* Si0.5Ge0.5(100)-(2×1) slab whose dimer atoms each carry one Cl, Xe atom (no bond to the surface) of reacted XeF2 (split into Xe (with no bond to the surface), F (on Ge and Si) and F (on Si)), 0.82 nm⁻² coverage: HSE06 ΔSCF on r²SCAN+rVV10 geometries (remark: not checked against measurements; one random arrangement of the alloy; other products may be lower) ΔBE(Xe 3d5/2) vs. gas-phase XeF2 (reference Xe bonded to 2 F) -4.46 eV